Simulation summary

compound & symmetry & functional & formation energy [eV per atom] \\
\hline
Ba3Al3Ge2SbO14 & P321 & DFT (PBEsol) & -2.57 \\
InGa$_{2}$BN$_{4}$ & #160 & DFT-LDA & -0.46 \\